Simulation summary

Task: estimate the r2SCAN result for V_O with 2 added F near the a-Al2O3/a-In3GaZn2O8 interface (6.7 Å deep in a-In3GaZn2O8, measured from interface 2) (remark: one site in one model; the defect moves or rebonds away from this site; a lower structure may be missing; not checked against measurements).
Answer: passivation reaction energy (negative if exothermic) exchanging atoms with F2 molecules (Fermi level at mid-gap of amorphous In3GaZn2O8) -4.53 eV and passivation reaction energy (negative if exothermic) from 2 HF, releasing H2 (Fermi level at mid-gap of amorphous In3GaZn2O8) 1.10 eV

Task: estimate the r2SCAN result for carbon on the aluminum site in ordered Sc0.125Al0.875N (Cm, #8) (ordered compound, not a random alloy, Wyckoff site 2a, 4 × N at d_avg = 1.91 Å) (remark: this charge state isn't settled).
Answer: Bader charge of the C atom (defect charge -3) -0.45 e

Task: estimate the transition-state theory on HSE06-D3(BJ)//r2SCAN+rVV10 result for tetrakis(dimethylamido)titanium adsorbed on a-HfO2 slab with 6.7 surface OH per nm² (A = 1.19 nm² per cell) (remark: not checked against measurements; includes a rearrangement of the surface; one patch of a glass that a learned potential made).
Answer: Arrhenius activation energy of molecular desorption (250 °C) 1.57 eV, log10 of the rate constant of molecular desorption in s⁻¹ (150 °C) 3.7, log10 of the rate constant of molecular desorption in s⁻¹ (250 °C) 7.3, log10 of the rate constant of molecular desorption in s⁻¹ (350 °C) 9.7 and log10 of the rate constant of molecular desorption in s⁻¹ (450 °C) 11.5

Task: estimate the LDA result for monoclinic HfO2 (space group P21/c) with 6.25% Si on the cation sublattice, the dopants stacked plane by plane in adjacent cation planes perpendicular to the c axis of the polar phase (σ = 0, Hf30Si2O64 supercell) (remark: not checked against measurements).
Answer: energy relative to the polar Pca21 phase -41.4 meV per formula unit

Q: What does rev-vdW-DF2//r2SCAN+rVV10 give for an inhibitor layer of butanethiol (bound by BuSH + OH* → C4H9S* + H2O) on Cu2O(100) model of the Cu native oxide, with 5.6 bridging OH sites per nm² (A = 1.43 nm² per cell) (remark: r2SCAN+rVV10 missed its lab check on layers' densities and losses)?
A: The reaction energy per added molecule (from 4.2 to 4.9 per nm²) is -1.23 eV and the reaction energy per added molecule (from 4.9 to 5.6 per nm²) is -1.30 eV.

Task: estimate the harmonic transition-state theory on RPBE//rev-vdW-DF2 result for SiI3(ads) → SiI2(ads) + I(ads) on Si-terminated Mo3Si(110).
Answer: log10 of the forward rate constant in s⁻¹ (200 °C) 10.8, log10 of the forward rate constant in s⁻¹ (300 °C) 11.1, log10 of the forward rate constant in s⁻¹ (400 °C) 11.3 and log10 of the backward rate constant in s⁻¹ (300 °C, per site at unit coverages) 11.0

Q: What does B2GP-PLYP-D3(BJ)//ωB97X-D3(BJ) give for gaseous Si(NEt2)2 (name: bis(diethylamido)silicon) (remark: not checked against measurements)?
A: The vertical ionization energy is 7.40 eV and the adiabatic ionization energy is 7.04 eV.

Task: estimate the rev-vdW-DF2//r2SCAN+rVV10 result for the removal of one surface atom as ZrCl4(g) on hydroxylated m-ZrO2 (-111) surface, bridging OH density 4.5 nm⁻², following replacement of 4.5 OH nm⁻² by Cl (surface area of 1.33 nm² per cell) (remark: not checked against measurements; an upper bound).
Answer: removal energy (at the easiest site found, with any ligands taken from the surface) 7.71 eV

Q: What does HSE06 give for LaAuSb (P63/mmc) (r2SCAN structure) (remark: without dispersion, so weakly bound layers or chains may lie too far apart; its Fermi surface is small, so slight doping could change this greatly; this method found a gap on its coarse mesh, which may be false)?
A: The mean Fermi velocity is 5.33 ×10⁵ m/s.

Task: estimate the B3LYP-D4/C-PCM result for the second transition state in the aqueous oxidation of the Si-Si bond of SiH(OH)-SiH2 in the ring SiH(OH)(SiH2)3 (a cluster model of amorphous silicon) by peracetic acid (3 further explicit waters, etchant at 1 mol/L, multistep oxidation; at this point: Si-O forms, Si-Si breaks and O-O breaks).
Answer: Si-Si distance (bond to the leaving group) 2.406 Å and magnitude of the imaginary frequency 270 cm-1

Q: What does r2SCAN molecular dynamics give for the recoil ejection of F from the surface of clean Si(100)-p(2×2) (buckled dimers) + 0.8 HF/nm² (F knocked outward at 0° to the surface normal, no atom higher, 1 F-Si bond to the substrate, 1.18 nm² supercell at 0 K) (remark: this method missed its lab check on differences between elements' cohesive energies)?
A: The threshold recoil energy is 6.72 eV and the ratio of the threshold recoil energy to the frozen-atom removal energy is 1.16.

Task: estimate the PBE0-D3(BJ)/SMD//B3LYP-D4 with no outer waters result for the aqueous conversion of [Hf(C3H2O4)(OH)3(H2O)]⁻ (distorted octahedral, singlet, ligand bound by 2 carboxyl O) to [Hf(C3H2O4)(OH)3(H2O)2]⁻ (octahedral, singlet, ligand bound by 1 carboxyl O) (balanced by liquid water; ligand, in any protonation state: malonate) (remark: not checked against measurements).
Answer: standard Gibbs energy change at 25 °C 17.8 kJ/mol

Q: What does transition-state theory on optB88-vdW//r2SCAN+rVV10 give for tricarbonyl(trimethylenemethane)ruthenium adsorbed on a full inhibitor layer of 1-hexyne (bound by BuCCH → C6H9* + ½ H2; 5.6 per nm²) on bare (100) face of TiN (A = 1.78 nm² per cell) (remark: not checked against measurements; its electronic state is in doubt; with estimated vibrations)?
A: The log10 of the rate constant of molecular desorption in s⁻¹ (150 °C) is 12.7.

Q: What does r2SCAN+rVV10 give for wurtzite ZnO with Mg on 16.7% of the cation sites ((0001) film at +3% biaxial strain, one quasi-random Zn40Mg8O48 cell, lowest unconstrained path found for polarization reversal in 48 formula units) (remark: not checked against measurements)?
A: The switching barrier is 48.4 meV per formula unit.

Q: What does HSE06 on r2SCAN+rVV10 geometries give for tetragonal (P42/nmc) ZrO2 with uncompensated vacancies on 3.12% of the O sites (clamped to the polar phase's (111) plane at 0% biaxial strain, in its own lowest orientation, Zr32O62 cell) (remark: not checked against measurements)?
A: The calculated band gap (counting any defect levels) is 1.9 eV.

Task: estimate the r2SCAN+rVV10 result for the reaction Si-CH3 + HCl → Si-Cl + CH4 of one molecule with one Si-CH3 bond in amorphous SiCN:H with a hydrogen content of 39 at.% (simulation cell Si36N22C28H54) (at one 1.87 Å bond picked for a low transition state and for a low product, with the attacked Si bonded to 2 N and 2 C, and the leaving C to 3 H and 1 Si at angles of 110°, 111° and 113° to the bond) (remark: this method missed its lab check on reaction energies; the glass is a bond-switching model).
Answer: reaction energy (from the free gas and the empty glass, with the by-product removed to the gas, negative if favourable) -1.34 eV